Computed values

MgTa2N3 [P63/mcm], neutral N vacancy | r²SCAN | net moment change per monovacancy (ΔM_vac) 0.98 μ_B
Cr2NiO4 [I41md, No. 109], neutral point defect V_Cr | r²SCAN | net moment change per monovacancy (ΔM_vac) 2 μ_B
HgAg2GeTeSe3 [P1, No. 1], neutral point defect V_Ag | r²SCAN | net moment change per monovacancy (ΔM_vac) 0.00 μ_B
Bi4SiTe7 [P-3m1, No. 164], neutral point defect V_Si | r2SCAN+rVV10 | net moment change per monovacancy (ΔM_vac) 0.00 μ_B
CaTi(BO3)2 [R-3], neutral O vacancy | r²SCAN | net moment change per monovacancy (ΔM_vac) 0.00 μ_B
MnSrP2O7 [P21/c, No. 14], neutral point defect V_O | r2SCAN+U | net moment change per monovacancy (ΔM_vac) 0.00 μ_B
AlFe8Ta3 [P3m1, No. 156], neutral point defect V_Fe | r²SCAN | net moment change per monovacancy (ΔM_vac) -1.25 μ_B
Ca2Eu2Mg2N [I41/amd], neutral N vacancy | r2SCAN+rVV10 | net moment change per monovacancy (ΔM_vac) 1.18 μ_B
Cd2SiS4 [I-42m, No. 121], neutral point defect V_S | HSE | net moment change per monovacancy (ΔM_vac) 0.00 μ_B
In2BaP2 [P21/m, No. 11], neutral point defect V_In | r2SCAN+rVV10 | net moment change per monovacancy (ΔM_vac) 0.00 μ_B
AlGd3O6 [Cmc21, No. 36], neutral point defect V_Al | r²SCAN | net moment change per monovacancy (ΔM_vac) 1 μ_B
Gd2SiO5 [P21/c, No. 14], neutral point defect V_O | r²SCAN | net moment change per monovacancy (ΔM_vac) 0.00 μ_B
Al3Fe2 [I4/mmm, No. 139], neutral point defect V_Fe | r²SCAN | net moment change per monovacancy (ΔM_vac) 2.3 μ_B
Mg2BaSi2O7 [C2/c, No. 15], neutral point defect V_Si | r²SCAN | net moment change per monovacancy (ΔM_vac) 0.00 μ_B
Ir4Cu2B3 [Amm2], neutral Cu vacancy | r²SCAN | net moment change per monovacancy (ΔM_vac) 0.00 μ_B
Ir2Mn2Ca3O12 [P1, No. 1], neutral point defect V_O | r²SCAN | net moment change per monovacancy (ΔM_vac) 2 μ_B
InGeTe [R-3m, No. 166], neutral point defect V_Te | r²SCAN | net moment change per monovacancy (ΔM_vac) 0.00 μ_B
CuPt-ordered GaAlAs2 [R3m], neutral Ga vacancy | r2SCAN+rVV10 | net moment change per monovacancy (ΔM_vac) 1.18 μ_B
MgBeSe2 [I-42d], neutral Mg vacancy | r2SCAN+rVV10 | net moment change per monovacancy (ΔM_vac) 0.00 μ_B
GaCuSeS [Cc, No. 9], neutral point defect V_Cu | r²SCAN | net moment change per monovacancy (ΔM_vac) 0.00 μ_B
AgHgO2 [C2/m], neutral O vacancy | r²SCAN | net moment change per monovacancy (ΔM_vac) 0.02 μ_B
orthorhombic MgSiN2 [Pna21, No. 33], neutral point defect V_Si | r²SCAN | net moment change per monovacancy (ΔM_vac) 0.00 μ_B
orthorhombic AlGdO3, neutral point defect V_Al | r²SCAN | net moment change per monovacancy (ΔM_vac) 1 μ_B
TiPbO4 [P4/n, No. 85], neutral point defect V_Ti | r2SCAN+rVV10 | net moment change per monovacancy (ΔM_vac) 2 μ_B
Sc4GeS2 [Cmcm, No. 63], neutral point defect V_S | r²SCAN | net moment change per monovacancy (ΔM_vac) 0.00 μ_B
SnTi3O8 [P2, No. 3], neutral point defect V_O | r²SCAN | net moment change per monovacancy (ΔM_vac) 0.00 μ_B
Li2CuW2O8 [P-1], neutral O vacancy | r2SCAN+U | net moment change per monovacancy (ΔM_vac) 0.13 μ_B
Cu2AgSbSe4 [I-42m, No. 121], neutral point defect V_Cu | r²SCAN | net moment change per monovacancy (ΔM_vac) 0.00 μ_B
X2-Y2SiO5 [C2/c, No. 15], neutral point defect V_Y | r²SCAN | net moment change per monovacancy (ΔM_vac) 1 μ_B
ZnPd2Y6 [Immm, No. 71], neutral point defect V_Zn | GGA-PBEsol | net moment change per monovacancy (ΔM_vac) 0.00 μ_B
CoAl2O4 [Fd-3m], neutral O vacancy | r2SCANh | net moment change per monovacancy (ΔM_vac) 0.00 μ_B
Zn3IrCa [P4/nmm, No. 129], neutral point defect V_Ca | r²SCAN | net moment change per monovacancy (ΔM_vac) 0.00 μ_B